Computed values

tetragonal BaLaNi$_2$O$_6$ (P4/mmm) was studied in PBE, where its volume equals 11.7 Å^3/atom.
Ni2PCl (P4mm) was studied in r2SCAN, where its density of states within about 0.4 eV of the Fermi energy equals 0.811 states/eV per atom.
tetragonal Tl$_2$SnPbI$_6$ (P4/m) was studied in GW (G0W0 from PBE), where its calculated energy band gap equals 1.63 eV.
rhombohedral Mo$_2$As$_2$O (R-3m) (+3% uniaxial strain along [0001]) was studied in PBEsol, where its volume equals 20.1 Å^3/atom.